Compound & Symmetry & Case & Method & Remark & Result \\
\hline
wurtzite ZnO & P6$_{3}$mc & iridium on the zinc site, charge +1, spin 1, about Cs symmetry, nucleus: Ir with 5 O at 2.01 to 2.14 Å, part of the defect and with the most spin & hybrid DFT (HSE06) & transition-metal guests' couplings missed their lab check; much of the isotropic part may be the PAW potential's error; the PAW potential made test molecules' isotropic parts too large; the orbital term is left out, and may be large; the isotropic part lacks core polarization; in a test radical the isotropic part was over 25% off the all-electron value & ¹⁹³Ir A-tensor principal component of least magnitude -20.3 MHz; principal ¹⁹³Ir hyperfine coupling constant (second largest in magnitude) -27.3 MHz; iridium-193 hyperfine tensor eigenvalue with the largest absolute value -89.4 MHz \\
Mo2C & Pbcn & Sb migration by the vacancy mechanism, on Mo's site, paired with a vacancy of Mo, axes a < c < b & DFT (r2SCAN) & - & Bader charge on Sb in the most stable configuration -0.02 e; magnetic moment of Sb in the lowest-energy state 0 μB; relaxation volume Ω$_{rel}$ of the lowest-energy state 1.1 Å³; shortest Sb-Mo distance in the lowest-energy state 2.64 Å; shortest Sb-C distance in the lowest-energy state 2.76 Å \\
cubic InP & F$\bar{4}$3m & carbon on the indium site, charge state -1, off-center C, free-carrier scattering neglected, defect concentration 1×10²⁰ cm⁻³ & HSE06 (partly with r²SCAN force constants) + T-matrix and Boltzmann transport & the same calculation in r2SCAN missed its lab check on dopants that give free carriers; the defect's scattering is probably a little low; rough, as its electronic state depends on the k-points & lattice thermal conductivity at room temperature with defect scattering from force-constant changes only 22.0 W/m·K \\
SiO$_{2}$ film on the Si(110) substrate & - & Si dangling bond (backed by two O and one Si) with added SH (charge 0; 2.1 Å into the amorphous SiO2 from the interface; nearest its centre are S at 0.8 Å, H at 1.2 Å and Si at 1.5 Å) in a stack & PBEsol on HSE06 geometries & atoms' shifts narrowly missed their lab check; one small model of the interface & defect-induced initial-state ΔE$_{B}$(Si 2p) for one atom at a distance of 1.5 Å from the defect center 0.43 eV; defect-induced initial-state ΔE$_{B}$(O 1s) for one atom at a distance of 2.2 Å from the defect center 0.14 eV; defect-induced initial-state ΔE$_{B}$(O 1s) for one atom at a distance of 2.7 Å from the defect center 0.19 eV; defect-induced initial-state ΔE$_{B}$(O 1s) for one atom at a distance of 3.0 Å from the defect center 0.08 eV; mean initial-state Si 2p core-electron binding energy shift (ΔCEBE) induced by the defect on 2 atoms lying 3.1 Å from its centre 0.12 eV; defect-induced O 1s core-level binding energy shift (initial-state approximation, single atom at 3.5 Å from the defect centre, 3rd highest in value of 3 groups there) -0.15 eV \\
gallium zinc oxide (amorphous, 5 Ga per 1 Zn) & - & O atom (bonded to 2 Ga and 1 Zn; 3.47 Å from the defect) at interstitial H (charge +1; as a hydroxyl; nearest metals Ga at 2.4 Å, Ga at 2.4 Å, Ga at 2.6 Å, Zn at 2.7 Å and Zn at 3.1 Å) & DFT (r2SCAN) & not checked against measurements; a learned potential made the glass; without the cell's charged background, about 0.2 eV higher per unit of positive charge; with the core hole its sign may differ & O 1s XPS binding energy shift (initial-state approximation) referenced to the mean of all O sites in the defect-free film 0.40 eV; O 1s binding energy shift in the initial-state approximation, relative to the same atom without the defect -0.07 eV \\
the reaction Ti(C6H6)2* → Ti(cyclo[CCHCHCHCHCH])(C6H6)* + H* on Si-terminated C54-TiSi2(111) precovered with 1.7 C6H6 per nm² & - & 1.82 nm² cell & harmonic transition-state theory on r²SCAN+rVV10//rev-vdW-DF2 & the same calculation in rev-vdW-DF2 missed its lab check on clean surfaces' barriers; the barrier may be too low, as DFT didn't follow the whole path; any barrier to entering the layer is left out; may be too fast, as any rise to the separated fragments isn't counted & log10 of the unblocked reaction probability per gas-surface encounter at 300 °C (no blocking by the layer) -0.1 \\
α-cristobalite SiO2(101) with 4.9 single silanols per nm² & - & gain peak (mostly the O-H stretch of hydrogen-bonded OH bonded to Si; the higher in wavenumber of 2 such) in the infrared difference spectrum (after less before, reacting groups only, field normal to the surface, 20 cm-1 line width) of the step O-Hf(C5H5)(NMe2)2* → O-HfH(C5H5)(NMe2)* + MeN=CH2 (earlier: HfCp(NMe2)3 binds at O-H and loses NMe2 as HNMe2), 1.6 nm² cell & r²SCAN+rVV10 & not checked against measurements; the product may have lower forms & infrared intensity per cell of a single line as high as the gain peak 220 km/mol \\
the aqueous oxidation of the Ge-Ge bond of Ge(GeH3)(OH)2-GeH3 (a cluster model of germanium) by H2SO5 & - & 3 further explicit waters, etchant at 1 mol/L, its parts already together, multistep oxidation & ωB97M-V/SMD//B3LYP-D4 & this method missed its lab check & reactant complex (RC) electronic energy relative to infinitely separated reactants -61.7 kJ mol⁻¹; ΔE$_{el}$(separated reactants → intermediate adduct) -23.1 kJ mol⁻¹; ΔE$_{el}$(separated reactants → product complex) -452.6 kJ mol⁻¹ \\
gaseous NbF4(NHtBu) & - & name: (tert-butylamido)tetrafluoroniobium & ωB97X-D3(BJ) & - & minimum center–ligand bond length r(Nb–F) 1.864 Å; maximum centre-to-ligand Nb–F distance 1.880 Å; Nb–N separation 1.920 Å; narrowest F–Nb–F angle 90 °; maximum bond angle θ(F-Nb-F) 179 °; F-Nb-N bond angle (min.) 89 ° \\
[Sn(C$_{3}$H$_{2}$O$_{4}$)$_{2}$(H$_{2}$O)$_{2}$] species in an aqueous medium & - & octahedral, singlet, ligand bound by 4 carboxyl O; ligand, in any protonation state: malonate & ωB97M-V/SMD//B3LYP-D4 with no outer waters & - & lowest Sn–O(carboxyl) Wiberg bond index 0.50; maximum Sn–O(carboxyl) Wiberg bond index (WBI) 0.52; tin–water Wiberg bond order (WBO) 0.36 \\
amorphous Ga-Zn oxide (Ga:Zn = 2:1) & - & O atom (bonded to 3 Ga at 1.84 to 1.96 Å), defect-free, quenched sample 8 & r²SCAN with semicore states & such values missed their lab check; a learned potential made the glass & C_Q(¹⁷O) 4.75 MHz \\
monoclinic Ga$_{2}$O$_{3}$ & - & phosphorus on the oxygen site, 3-fold Ga-coordinated O site, mean distance 1.91 Å, total magnetic moment 1 μB for q = 0 and 0 μB for q = -1 & HISS & one charge is never the lowest (negative U); this method missed its lab check & ε(0/−1) − E$_{v}$ 3.51 eV; E$_{c}$ − ε(0/−1) 1.88 eV \\